Compound, Symmetry, System, Functional, Remark, Result
sodium protactinium neptunium nitride (Na₄Pa₃NpN₈), R3̄m, -, r2SCAN meta-GGA, -, ΔE_hull 19 meV/atom
N2 O3 Ti3, Cm, "S substituting for N (SN), Wyckoff position 2a at (0.82, 0, 0.06), chemical potentials set by the host's decomposition phases", r²SCAN with HSE06 band edges, further charges may be stable, formation energy at the VBM for charge state +1 -1.00 eV